First-principles data

CrTiVO6 in P42nm / r2SCAN+U / gap slope with pressure -15.0 meV/GPa / calculated gap slope with log volume 3.33 eV / log moment slope with log volume 0.24 / hydrostatic bulk modulus 222 GPa
monoclinic silver indium tungstate (AgInW2O8) in No. 13 / r2SCAN shifted to the HSE06 gap / refractive index at 589 nm (along b) 2.22 / refractive index at 589 nm (at 22° from c) 2.27 / refractive index at 589 nm (at 23° from a) 2.38
monoclinic ZrMoSb4 in No. 8 / r²SCAN / reflectance (450 nm) 51 % / reflectance (550 nm) 51 % / reflectance (633 nm) 52 % / reflectance (650 nm) 52 %
orthorhombic Mg8PdAu2 in No. 71 / r²SCAN / calculated band gap 0.00 eV
tetragonal La2Pt3AgGa4 in No. 115 / r²SCAN / electrons per atom (filled shells, La 5d) 2.0 / band centre from the Fermi level (filled shells, La 5d) -2.57 eV / electrons per atom (filled shells, La 4f) 0.2 / band centre from the Fermi level (filled shells, La 4f) -1.88 eV / electrons per atom (filled shells, Pt 5d) 8.9 / band centre from the Fermi level (filled shells, Pt 5d) -3.46 eV
monoclinic C5H11N in No. 14 / r2SCAN+rVV10 shifted to the HSE06 gap / onset of direct absorption at 1 per μm 5.85 eV / calculated onset above band gap 0.14 eV / onset of direct absorption at 10 per μm 6.64 eV / direct absorption at 589 nm 0.00 per μm / efficiency of an ideal solar cell 0.5 μm thick by direct absorption 0.0 %
triclinic C14H18F2N6O6 in No. 2 / r2SCAN+rVV10 / mean Bader basin volume (C) 7.1 Å³ / mean Bader basin volume (H) 4.5 Å³ / mean Bader basin volume (O) 16.6 Å³ / mean Bader basin volume (N) 14.4 Å³ / mean Bader basin volume (F) 15.2 Å³
monoclinic Rb2KYF6 / r²SCAN / energy above hull 5 meV/atom / cohesive energy 4.75 eV/atom / density 3.47 g/cm³